Task: estimate the Boltzmann equation in the hybrid HSE06 result for WNiSrBaO6 [F-43m] (temperature: 300).
Answer: average phonon linewidth as a percentage of frequency at 300 K from a BTE calculation at the HSE06 level 3.83 % and coherence fraction κ_C/κ_L at 300 K (HSE06, BTE) 17.94 %

Task: estimate the r2SCAN+D4 result for 1T-platinum disulphide [P-3m1].
Answer: mass per unit volume 7.58 g/cm^3 and E_compound − E_competing phases -87 meV/atom
Measurements on it find a density of 7.66 g/cm³ (hexagonal, powder).

Q: What does r2SCAN+rVV10 give for Al2Hf5C3 [R-3m]?
A: The magnetization M is 0.00 μB per atom.

Task: estimate the r2SCAN+rVV10 result for PbGeSe2 [Pm].
Answer: shear modulus of elasticity 13 GPa and Young's modulus 34 GPa